Ca7Sn2GeN2 (Cmmm) | HSE03 | electronic density of states near the Fermi level (within about 0.4 eV) 0.141 states/eV per atom
intermetallic Hf6RuGa2 (P-62m) | optB88-vdW | electronic density of states near the Fermi level (within about 0.4 eV) 0.975 states/eV per atom
sodium hexafluoroiridate(IV) (P-31m), neutral fluorine vacancy (VF), 27 atoms per supercell | PBEsol | electronic density of states near the Fermi level (within about 0.4 eV) 0.587 states/eV per atom | spin polarization near the Fermi level -41.51 % | cell spin magnetic moment 2 Bohr magnetons | maximum local spin moment 0.474 Bohr magnetons
strontium calcium zinc nitride SrCa2ZnN (Pmmm), potassium at the strontium position (KSr), substitution level 1/6 | HSE06 | electronic density of states near the Fermi level (within about 0.4 eV) 0.533 states/eV per atom
RuRhCo (I4mm), neutral Rh vacancy, 27-atom cell | r2SCAN+rVV10 | electronic density of states near the Fermi level (within about 0.4 eV) 1.171 states/eV per atom | spin polarization near the Fermi level -7.23 % | maximum local spin moment 2.055 Bohr magnetons
zirconium titanium carbide ZrTi5C6 (P4/mmm) | HISS | electronic density of states near the Fermi level (within about 0.4 eV) 0.090 states/eV per atom
calcium copper silicide CaCu6Si2 (P4/mmm), lead at the silicon position (PbSi), substitution level 1/8 | HISS | electronic density of states near the Fermi level (within about 0.4 eV) 0.220 states/eV per atom
copper zirconium telluride Cu2ZrTe3 (C2/m) | r2SCAN | electronic density of states near the Fermi level (within about 0.4 eV) 0.102 states/eV per atom
intermetallic BaCu (R-3m), strontium at the barium position (SrBa), substitution level 1/14 | r2SCAN+SOC | electronic density of states near the Fermi level (within about 0.4 eV) 0.755 states/eV per atom
ZrCo3Si2 (P6/mmm), Ge substituting for Si, 1 in 12 | vdW-DF2 | electronic density of states near the Fermi level (within about 0.4 eV) 0.692 states/eV per atom
intermetallic LaPd3In2 (P63/mmc), neutral native lanthanum interstitial (La_i), 36 atoms per supercell | r2SCAN+SOC | electronic density of states near the Fermi level (within about 0.4 eV) 0.482 states/eV per atom
ScCuGa2 (P4/mmm), Ti substituting for Sc, 1 in 8 | PBEsol | electronic density of states near the Fermi level (within about 0.4 eV) 0.480 states/eV per atom
Cu2Sb-type manganese aluminum germanide, bismuth at the germanium position (BiGe), substitution level 1/8 | r2SCAN | electronic density of states near the Fermi level (within about 0.4 eV) 0.367 states/eV per atom | spin polarization near the Fermi level 17.43 % | cell spin magnetic moment 20.47 Bohr magnetons | maximum local spin moment 3.048 Bohr magnetons
titanium gallium nitride Ti10Ga6N (P-31m), tin at the titanium position (SnTi) (site 1 of 3), substitution level 1/20 | PBEsol | electronic density of states near the Fermi level (within about 0.4 eV) 0.900 states/eV per atom
CV2 (P-3m1), P substituting for C, 1 in 9 | r2SCAN+rVV10 | electronic density of states near the Fermi level (within about 0.4 eV) 0.566 states/eV per atom
Ca6CuPd2Au3 (Cmmm) | vdW-DF3-opt1 | electronic density of states near the Fermi level (within about 0.4 eV) 0.502 states/eV per atom | alloy formation enthalpy from the P4/mmm parent compounds Ca2PdAu and Ca2CuAu -4.963 meV/atom